{"formula": "Au2Ag8InSb", "sg": "C2/m", "xc": "PBEsol", "ΔE_f [eV/atom]": -0.04}
{"formula": "NaSrInF6", "sg": "P312", "xc": "PBEsol", "ΔE_f [eV/atom]": -3.05}
{"formula": "Cu2In3", "sg": "P-3m1", "xc": "r2SCAN-L", "ΔE_f [eV/atom]": 0.04}
{"formula": "barium magnesium tetrafluoride", "sg": "Cmc2_1", "xc": "vdW-DF3-opt2", "remark": "doubtful: it includes the strain energy of another functional's geometry", "ΔE_f [eV/atom]": -3.86}
{"formula": "ordered Ba2.5Sr0.5Zn", "sg": "I4/mmm", "xc": "BEEF-vdW", "ΔE_f [eV/atom]": -0.13}
{"formula": "Ni2Sn", "sg": "P4/nmm", "xc": "PBEsol", "ΔE_f [eV/atom]": -0.19}
{"formula": "Sc3Pt2", "sg": "P-3m1", "xc": "mBEEF", "ΔE_f [eV/atom]": -1.17}
{"formula": "MgSn8", "sg": "I4/mmm", "xc": "LDA", "ΔE_f [eV/atom]": 0.09}